First-principles data

Within LAK on r2SCAN geometries, an O atom (bonded to 1 In, 1 Ga and 2 Zn at 1.86 to 2.27 Å) in amorphous mixed oxide of indium, gallium and zinc in the atomic proportions 1:3:2 (defect-free, quenched sample 8) (remark: such values missed their lab check; a learned potential made the glass) is found to have a ¹⁷O quadrupolar coupling constant C_Q of 2.20 MHz.